Calculated properties

According to r²SCAN+rVV10, C3Sb5As (R-3m) has a density of 5.44 g/cm³, an energy above competing phases of 50 meV/atom, a cohesive energy of 4.42 eV/atom and a states at Fermi level of 0.11 per eV per atom.